Computed values

| formula | space group | case | functional | result |
|---|---|---|---|---|
| AsIn₄P₃ | I4̄2m | - | r2SCANh | calculated least direct gap 1.27 eV; calculated band gap with spin-orbit coupling 1.22 eV; density 4.97 g/cm³; energy above competing phases 4 meV/atom |
| AuLaO₆Y₂ | P1̄ | - | r²SCAN | density 7.16 g/cm³; energy above competing phases 23 meV/atom; cohesive energy 6.22 eV/atom |
| Ca₃Ir₂ | R3̄ | compare: mixture | LDA | volume in LDA 22.54 Å³ per atom; formation energy in LDA -0.212 eV per atom; largest moment on an atom in LDA 0.00 μB |
| CaSnTe2 | P4/mmm | - | evGW0 from r2SCAN | least direct gap by evGW0 0.63 eV |